First-principles data

Task: estimate the PBEsol result for CoPd₅ (Cmmm, no. 65) (magnetic moments in a 120° spiral) (remark: doubtful).
Answer: energy relative to the state initialized with parallel spins 140.9 meV per Co atom